First-principles data

| Formula | Symmetry | Theory | Donor level depth EC − ED (hydrogenic model) [meV] | aB* of a hydrogen-like donor [Å] | Static relative permittivity εr screening a point charge |
|---|---|---|---|---|---|
| orthorhombic NaGeB6 | Cmce, No. 64 | r2SCAN meta-GGA | 134.2 | 5.9 | 9.1 |